Calculated properties

Calculations on a Zn atom (bonded to 4 O; 2.83 Å from the defect) at interstitial H (charge +1; as a hydroxyl; nearest metals Zn at 2.4 Å, Zn at 2.4 Å, Zn at 2.5 Å, Zn at 2.8 Å and Zn at 2.8 Å) in amorphous indium zinc oxide with an atomic In:Zn ratio of 1:5 with HSE06 on r2SCAN geometries (remark: such values missed their lab check; a learned potential made the glass) yield a quadrupole coupling C_Q of ⁶⁷Zn of 25.7 MHz.
Calculations on the band of the torsion of OH bonded to Si (one mode per cell) at the reacting site after the step Mg-O-H* + Hf(NMe2)4 → Mg-O-Hf(NMe2)3* + HNMe2 (earlier: MgCp2 binds at O-H and loses Cp as CpH, then H2O replaces the grafted group's Cp with OH, releasing CpH) on (101)-oriented alpha-cristobalite SiO2 with 4.9 Q3 Si-OH surface sites per nm² (in-plane cell area of 1.6 nm²) with rev-vdW-DF2 (remark: not checked against measurements; the product may have lower forms) yield an infrared intensity (per cell, field normal to the surface) of 9.6 km/mol.
Calculations on O2(ad) → 2 O(ad) on Rh(211) (EtCp precoverage: 1.7 nm⁻²) (in-plane cell area 1.78 nm²) with RPBE//rev-vdW-DF2 (remark: it may split as it lands) yield an activation barrier from the adsorbed reactant of 0.17 eV.
Calculations on a Cl atom (bonded to Si, and to Hf of the surface; Cl-Si 2.15 Å, Cl-surface Hf 2.83 Å) of intact adsorbed Si2Cl6 on bare monoclinic-phase HfO2 (-111) substrate (adsorption density 0.76 nm⁻²) with HSE06 ΔSCF on r2SCAN+rVV10 geometries (remark: its lab check passed, but had no case like this; at best metastable, as a reacted form is lower) yield a core-level Cl 2p3/2 binding energy (from the vacuum level of the adsorbate-free surface, calibrated to one measured line) of 205.11 eV.
With r2SCAN+rVV10, we obtain for the etch step (*Cl)(*PCl)InCl2 → the surface without it + InCl3(g) (InCl3 leaving; once the site has reacted with 3 Cl2) on clean (110) surface of InP (surface area of 1.47 nm² per cell) (remark: it's only for a move to another site; the saddle may be that of another motion) a Bader charge of the reacting P atom at the transition state of -0.07 e and a Bader charge of the reacting Cl atom at the transition state of -0.64 e.
Calculations on the complex formed by Ca replacing Al and Hf replacing Al in α-Al2O3 (ground-state configuration in each charge state) with r²SCAN (remark: not checked against measurements) yield a relaxation volume (charge +1, Fermi level at the valence band top) of 22.7 Å³ and a relaxation volume (charge +1, Fermi level at the conduction band bottom) of 30.7 Å³.
With HSE06 ΔSCF on r2SCAN+rVV10 geometries, we obtain for an O atom (in C5H2F6O2; bonded to C, and to Ge of the surface; accepting an H bond from O) of reacted hexafluoroacetylacetone (enol) (turned into C5H3F6O3 (with OH from the slab, on Ge)) on Ge(100)-(2×1), with one OH and one H on each dimer, and every OH on the same side of the row (coverage 0.78 per nm²) (remark: its lab check passed, but had no case like this; other products may be lower) a core-level O 1s binding energy (from the vacuum level of the adsorbate-free surface, calibrated to one measured line) of 536.35 eV.
With HSE06 on r2SCAN+rVV10 geometries, we obtain for polar o-ZrO2 co-doped on the cation sublattice with Y (9.38%) and V (9.38%) (at zero stress, one Zr26Y3V3O64 SQS realization, spatially uniform switching, roles of polar and spacer layers exchanged) (remark: the polar phase is strongly distorted) a computed band gap (at the transition state) of 3.61 eV.
Calculations on a freestanding 1.04-nm-diameter nanowire oriented along the [110] direction of TaC in No. 225 (24 atoms/cell, cell formula Ta12C12) with r²SCAN (remark: another spin state competes) yield a density of states at the Fermi level of 0.320 states/(eV atom).
With r2SCAN+rVV10, we obtain for Pb-substituted perovskite SrTiO3 (4 Pb on Sr sites per 8 formula units) (P42mc, one SQS, σij = 0) (remark: not checked against measurements) an effective coordination number of Pb of 9.3, a largest displacement of Pb from its ideal site of 0.37 Å, a mean bond length of Ti of 1.936 Å, a shortest bond of Ti of 1.812 Å, an effective coordination number of Ti of 5.4 and a largest displacement of Ti from its ideal site of 0.21 Å.
With PBE0-D3(BJ)/SMD//B3LYP-D4 with 12 explicit outer waters, we obtain for the aqueous equilibrium [Sn(H2O)5]²⁺ + I⁻ ⇌ [SnI(H2O)5]⁺ (remark: the same calculation in ωB97M-V/SMD missed its lab check; the method's mean absolute error on like measurements is 3.3 log units) a log10 of the binding constant at 25 °C of -2.8.
Calculations on the band of the N-H stretch of hydrogen-bonded NH2 bonded to Si (the lower in wavenumber of 2 such; one mode per cell) at the reacting site before the step N-H* + N-Hf(NH2)3* → (N)2Hf(NH2)2* + NH3 (earlier: HfCl4 binds at N-H and loses Cl as HCl, then NH3 replaces the grafted group's Cl with NH2, releasing HCl (three times)) on (0001) surface of β-Si3N4 bearing 6.0 NH2 and 6.0 NH per square nanometer (in-plane cell area of 1.5 nm²) with rev-vdW-DF2 (remark: not checked against measurements) yield an infrared intensity (per cell, field normal to the surface) of 100 km/mol.
With r2SCAN ΔSCF on r2SCAN+rVV10 geometries, we obtain for a C atom (in C9H9O3Ru; bonded to 3 C and Ru; one of 2 alike) of the adsorbed product of the step Ru(dmbd)(CO)3 → C9H9O3Ru* + H* (Ru(dmbd)(CO)3 dissociates at a C-H bond of one of the diene's methyls; dmbd = 2,3-dimethylbutadiene) on Pt(111)-(2×2)-O (θ = 1/4, fcc sites) (adsorption density 0.94 nm⁻²) (remark: not checked against measurements; the program warned about the relaxation's electronic state; the product may have lower forms) a core-level C 1s binding-energy shift (relative to C bonded to 3 C and Ru in gaseous Ru(dmbd)(CO)3, after adding the adsorbate-free surface's work function) of -1.10 eV, an initial-state part of the C 1s shift (relative to C bonded to 3 C and Ru in gaseous Ru(dmbd)(CO)3, after adding the adsorbate-free surface's work function) of 1.29 eV and a final-state (screening) part of the C 1s shift (relative to C bonded to 3 C and Ru in gaseous Ru(dmbd)(CO)3, after adding the adsorbate-free surface's work function) of -2.39 eV.
Calculations on attack by H3PO4(aq) on the SiON model cluster Si(OH)3-OSi(NH2)3 with rupture of the Si–O bond (3 additional explicit H₂O, etchant at 1 mol L⁻¹, associative reaction path) with ωB97M-V/C-PCM//B3LYP-D4 (remark: this method missed its lab check) yield a Gibbs energy of the reactant complex relative to the separated reactants (25 °C) of -25.5 kJ/mol, a Gibbs energy of the first transition state relative to the separated reactants (Si-O forms, 25 °C) of 19.2 kJ/mol, a Gibbs energy of the intermediate relative to the separated reactants (adduct, 25 °C) of 4.1 kJ/mol, a Gibbs energy of the second transition state relative to the separated reactants (Si-O breaks and 2 H transfers, 25 °C) of 45.6 kJ/mol and a Gibbs energy of the product complex relative to the separated reactants (25 °C) of -12.1 kJ/mol.
With HSE06 (relaxed in HSE06), we obtain for an O vacancy in amorphous Ga-Sn-Zn oxide (Ga:Sn:Zn = 1:2:4) (Fermi level at the conduction band minimum, against ½O2) (remark: a learned potential made the glass; not checked against measurements) a standard deviation over sites of the formation energy (charge +2) of 0.87 eV.
Calculations on the complex formed by Zr replacing La and a vacant O site in hexagonal La2O3 in No. 164 (charge 0, spin 1/2, on the O site with 4 La at a mean 2.39 Å, about Cs symmetry, nucleus: La with 6 O at 2.37 to 2.78 Å, 3.51 Å from the atom with the most spin, mean of 2 alike) with HSE06 (remark: hardly checked against measurements for such a metal; this charge is never the stable one; the orbital term is left out, and may be large; the isotropic part lacks core polarization) yield a principal ¹³⁹La hyperfine value (smallest in size) of 19.7 MHz, a principal ¹³⁹La hyperfine value (middle in size) of 33.3 MHz and a principal ¹³⁹La hyperfine value (largest in size) of 38.0 MHz.
With r2SCAN-D4/SMD//B3LYP-D4, we obtain for the aqueous cleavage of the In-N bond of In(OH)F(H2O)-NHIn(OH)2(H2O) (a cluster model of InN) by OH⁻ (3 further explicit waters, etchant at 1 mol/L, hydrolysis) (remark: this method missed its lab check; includes the metal's uptake of water; the metal may hold too few waters; forms with a further bridge, which can be much lower, were left out) a Gibbs energy of the reactant complex relative to the separated reactants (25 °C) of -69.0 kJ/mol and a Gibbs energy of the product complex relative to the separated reactants (25 °C) of -85.8 kJ/mol.
With r²SCAN, we obtain for Mo at the Σ9 (221)[1-10] symmetric tilt grain boundary in fcc Ir (substituting on the most compressed Ir site, one solute atom per 0.89 nm²) (remark: this method missed its lab check) a segregation energy from a substitutional site in bulk Ir (negative if bound) of 0.10 eV.
With HSE06, we obtain for oxygen vacancy near the SiO2/Si(001) interface (distance to interface 2 = 3.1 Å, in a-SiO2, Si coordination number 2) (remark: one site in one model; the carrier is trapped on other atoms nearby; its rebonding leaves an atom further out short of a bond; the defect moves or rebonds away from this site; this method missed its lab check) an isotropic Si-29 hyperfine coupling of the atom with the most spin (charge state +1) of -251.4 MHz.
Calculations on the Ta interstitial in BN in No. 216 (best-case growth conditions for incorporation, μ_Ta = -0.92 eV with the elemental standard state as zero) with r2SCAN with HSE06 band edges (remark: a lower state may be missing; an unsure finite-size correction; not checked against measurements) yield a formation energy with Fermi level at valence band top (charge +4) of 12.55 eV.
With collision-limit rate theory on PBE0-D3(BJ)//ωB97X-D3(BJ), we obtain for the gas-phase reaction Al(NH2)2F + NH3 → Al(NH2)3 + HF (remark: the same calculation in ωB97M-V missed its lab check on rates; no saddle was found, and the real rate may be far lower) a log10 of an upper bound on the rate constant in cm³ molecule⁻¹ s⁻¹ (100 °C, high-pressure limit) of -23.6, a log10 of an upper bound on the rate constant in cm³ molecule⁻¹ s⁻¹ (200 °C, high-pressure limit) of -20.5, a log10 of an upper bound on the rate constant in cm³ molecule⁻¹ s⁻¹ (300 °C, high-pressure limit) of -18.6 and a log10 of an upper bound on the rate constant in cm³ molecule⁻¹ s⁻¹ (400 °C, high-pressure limit) of -17.1.
With RPBE on r2SCAN geometries, we obtain for Zr replacing Ir in IrO2 in No. 136 (remark: not checked against measurements) a solution energy (against bulk Zr and bulk Ir) of -6.86 eV.
Calculations on Si on Al's site next to a vacancy of Al in zinc-blende AlAs in F-43m (charge 0, Cs symmetry, atom: the defect's Si, with 4 As as neighbours) with RPBE at r2SCAN's lattice (remark: the ground state's spin is unsure) yield a single-atom (Einstein) wavenumber (stiffest axis, with all other atoms held, 64-site cell, one k-point) of 352 cm-1.
With r²SCAN, we obtain for an interstitial Sc in organosilicate glass (SiCOH), CH3/Si = 1/3 (charge: +1, configurational average over supercells) (remark: the glass is a bond-switching model) a Bader charge of Sc (at the start of migration) of 2.05 e, a net spin moment (at the start of migration) of 0.0 μB, a distance from Sc to its nearest atom (at the start of migration) of 1.88 Å and a strain energy of the glass (at the start of migration) of 8.90 eV.
Calculations on an O atom (neighbours Ga at 2.04 Å (which has 5 O), In at 2.21 Å (6 O), In at 2.27 Å (6 O), In at 2.29 Å (6 O)) in amorphous oxide with a metal composition of In:Ga:Zn = 2:1:2 (defect-free quenched configuration #7, spectral broadening 1 eV, measured ZnO peak used as the energy calibration standard) with r2SCAN with a full core hole (remark: such values missed their lab check; a learned potential made the glass) yield an onset of the O K-edge absorption (where the cross-section reaches 0.25 Mb) of 531.54 eV, a centroid of the O K-edge absorption (over 528 to 548 eV) of 538.24 eV, a peak energy of the O K-edge absorption (1st of 2 peaks) of 533.8 eV and a peak energy of the O K-edge absorption (2nd of 2 peaks) of 538.5 eV.
Calculations on a C atom (bonded to 2 H, O and C) of intact adsorbed SiMe3(OEt) on hydroxylated m-ZrO2(-111) at a bridging OH coverage of 4.5 nm⁻² (adsorption density 0.75 nm⁻²) with HSE06 ΔSCF on r2SCAN+rVV10 geometries (remark: its lab check passed, but had no case like this; a bond of the surface opens) yield a core-level C 1s binding energy (from the vacuum level of the adsorbate-free surface, calibrated to one measured line) of 291.89 eV.
Calculations on the reaction NH3* → NH2* + H* on Mo(321) precovered with 3.0 (CH3)3CN per nm² (1.67 nm² cell) with harmonic transition-state theory on RPBE//rev-vdW-DF2 (remark: the layer has a lower arrangement that the search missed; counts from the reactant's rearranged layer; the top may be too high, as its layer is in a higher form than the reactant's; the search may have missed a lower arrangement of the layer) yield a log10 of the backward rate constant in s⁻¹ (300 °C, per site at unit coverages) of -8.7.
Calculations on one Kr atom in low-k organosilicate glass (SiCOH) with a 1:1 CH3:Si ratio (Si22C22O33H66 supercell) (at the migration bottleneck of one glass model, centred 1.63 Å from the nearest atom before gas insertion, tightest contact 2.71 Å from guest Kr to host H) with r2SCAN+rVV10 (remark: not checked against measurements; the glass is a bond-switching model) yield a barrier to permeation (highest point of the easiest path through the glass, relative to the free gas) of 0.19 eV, a barrier to diffusion (highest point of the easiest path through the glass, relative to the lowest site) of 0.39 eV and a zero-point correction to the barrier to permeation of 0.01 eV.
Calculations on the Si vacancy in the terminating Si layer of C11b MoSi2(101) (unreconstructed, termination with the lowest surface energy) with r²SCAN (remark: not checked against measurements; this ideal face wouldn't be stable in equilibrium) yield a Vineyard attempt frequency (across [010]) of 32 THz and a magnitude of the saddle's imaginary frequency (across [010]) of 2.4 THz.
Calculations on Pd replacing Cd in wurtzite CdS in No. 186 with r2SCAN+rVV10 with HSE06 band edges yield a highest stable charge of 1 e and a lowest stable charge of -1 e.
Calculations on an O atom (bonded to 3 In and 1 Ga; 3.52 Å from the defect) at an O vacancy holding one H (charge +1; as H on metal; the missing O was bonded to 3 In and 1 Ga; nearest metals Ga at 1.9 Å, In at 2.3 Å, In at 2.6 Å, In at 2.7 Å and Ga at 3.6 Å) in amorphous In-Ga oxide (In:Ga = 1:1) with HSE06 on r2SCAN geometries (remark: such values missed their lab check; a learned potential made the glass) yield a quadrupole coupling C_Q of ¹⁷O of 2.26 MHz.
With RPBE, we obtain for AlP in No. 216 ([110] tensile deformation with full transverse and shear relaxation) a true tensile stress (at 1% tensile strain) of 1.21 GPa, a true tensile stress (at 2.5% tensile strain) of 2.94 GPa, a true tensile stress (at 5% tensile strain) of 5.58 GPa, a true tensile stress (at 7.5% tensile strain) of 7.95 GPa, a true tensile stress (at 10% tensile strain) of 10.0 GPa and a true tensile stress (at 12.5% tensile strain) of 11.8 GPa.